Computed values

Q: What does a mean-field microkinetic model on optB88-vdW//rev-vdW-DF2 (worse than guessing on published processes) give for three-step thermal ALD of NiSi with Ni(CH<sub>2</sub>CHCH<sub>2</sub>)<sub>2</sub>, Si<sub>2</sub>Cl<sub>6</sub> and H<sub>2</sub> pulses, in that order, on NiSi(111) with mixed Ni–Si termination (doses: 10 Pa for 2 s then 100 Pa for 10 s then 100 Pa for 10 s, with 5 s purges) (remark: this model missed its lab check; growth from the precursor alone may be false; the model has no sink for the precursor's carbon, so any that stays limits growth; no growth of NiSi, with solid C favoured; that may be false, as this functional puts deposition too far uphill; not yet steady)?
A: The net Ni growth per cycle (200 °C) is 0.031 atoms/nm² and the net Si growth per cycle (200 °C) is 0.00 atoms/nm².